Calculated properties

| Compound | Symmetry | Case | Functional | Remark | Planar fault energy [mJ/m²] |
|---|---|---|---|---|---|
| InSb | F-43m | antiphase boundary on (112), after sliding sideways from the ideal structure, mean of two inequivalent boundaries | r²SCAN | not checked against measurements; the two boundaries charge each other, so it depends on their spacing | 325 |
| Al | Fm-3m | intrinsic stacking fault on (111), under 2% compressive biaxial strain in the plane | PBEsol on r2SCAN geometries | not checked against measurements | 127 |
| BN | P63mc | (0001) I1 intrinsic stacking fault | PBEsol on r2SCAN geometries | not checked against measurements | -115 |
| GaSb | F-43m | (111) ISF, at a hole carrier density n_h of 2×10^20 cm^-3 | PBEsol on r2SCAN geometries | not checked against measurements | 44.7 |